DFT results

Within r²SCANh, PbMg₄₀Zn₇N₃₂ [Imm2] is found to have a cell volume per atom of 12 Å^3/atom.

Within r²SCAN+rVV10, Ag₂W₂O₇ (silver ditungstate) [P-1] is found to have a calculated band-gap energy of 1.7 eV.

alpha-LiGaO2 [R-3m] was studied in HSE06 hybrid DFT, where its calculated band-gap energy equals 6.0 eV. In the lab, LiGaO2 (orthorhombic, Pna21) shows a band gap of 5.6 eV.

Within r²SCAN+rVV10, Sr₁₉In₉N₉ [C2/m] (remark: the magnetic order is undecided) is found to have a magnetic moment of 0.0 μB per atom.

Within r2SCAN meta-GGA, Ho₃Ni₆Ga₂(211) [Im-3m] (no spin) is found to have a specific surface energy of 1.8 J m⁻².

Within the study of adsorption in HSE06+D4 (starting from r²SCAN's structures), Ca₂Zr₃O₈(100) [C2/m] is found to have a fluorine adsorption energy E_ads at the HSE06-D4 level of 1.93 eV.

Na₂InBi₂ [C2/m] was studied in r²SCAN+rVV10, where its E_form equals -0.3 eV/atom.

Mn₃Co₄Al [I4/mmm] was studied in r²SCAN, from the Fermi surface, where its ⟨ħω_p⟩ equals 2.34 eV.

The V_Ba⁰ defect in Ba₃Pt₈Tl [R3m] (Ba-rich) was studied in DFT (PBEsol), where its formation energy equals 2.6 eV.

Within r2SCAN meta-GGA, Y₄As₂O [I4/mmm] is found to have a bulk modulus K of 89 GPa.

Na2Te2O5 [C2/c] was studied in HSE06 hybrid DFT, where its calculated band-gap energy equals 4.2 eV.

Ca₄Fe₉O₁₇ [C2] was studied in r2SCAN meta-GGA, where its equilibrium crystal shape (ECS) elongation equals 1.17, its flatness of the equilibrium crystal habit equals 1.01, its Wulff area ratio A_{hkl}/A_total for the dominant form equals 24 %, its area-weighted mean surface energy from the Wulff construction equals 1.08 J m⁻², its formation energy of a 5 nm nanoparticle equals -2.000 eV/atom and its particle sphericity from the Wulff construction equals 0.92.